First-principles data

Compound; Space group; Case; Functional; Calculated band gap [eV]
Ga8As3Sb5; P3m1; -; MS1; 0.00
Ca2AuP; R3m; -; LC-ωPBE+SOC; 4.27
Pd2Rh2Cu; Cmcm; on the lattice of Ni2Pd2Cu; HSEsol; 0.00
NiPt3O8; P-3m1; +2.25% biaxial strain in the (0001) plane; PBEsol+DMFT; 0.00